Calculated properties

## monoclinic ZrO2 [P21/c], Cl on O's site next to N on O's site, charge -1, spin 1/2, on the O site with 4 Zr at a mean 2.21 Å and the O site with 3 Zr at a mean 2.09 Å, about C1 symmetry, nucleus: Zr with 7 O at 2.04 to 2.31 Å, 3.27 Å from the atom with the most spin
r2SCAN on HSE06 geometries results
remark: not checked against measurements
quadrupole coupling eQVzz/h of ⁹¹Zr: -20.1 MHz